With r2SCAN+rVV10, we obtain for a free-standing (111) slab of polar orthorhombic (Pca21) HfO2 with 10 cation layers (polar along c, added OH⁻/H⁺ ion pairs at 1 per 45 Å² cell, anion on the positive face and cation on the negative) (remark: not checked against measurements) an average bond length d_avg in cation layer 7 counted from the face on the positive side of the polarization of 2.131 Å, an average bond length d_avg in cation layer 8 counted from the face on the positive side of the polarization of 2.131 Å, an average bond length d_avg in cation layer 9 counted from the face on the positive side of the polarization of 2.130 Å and an average bond length d_avg in cation layer 10 counted from the face on the positive side of the polarization of 2.109 Å.

Calculations on a substrate-free (010) film of beta-Ga2O3 (C2/m) made up of 10 cationic layers (Miller indices referred to a 12.2 × 3.0 × 5.8 Å cell, 2 H2O adsorbed per 69 Å² surface cell on each side) with r2SCAN+rVV10 (remark: not checked against measurements; sensitive to the arrangement of H) yield an average bond distance in metal layer 7 counting from the face with the higher vacuum energy of 1.931 Å, an average bond distance in metal layer 8 counting from the face with the higher vacuum energy of 1.927 Å, an average bond distance in metal layer 9 counting from the face with the higher vacuum energy of 1.942 Å and an average bond distance in metal layer 10 counting from the face with the higher vacuum energy of 1.858 Å.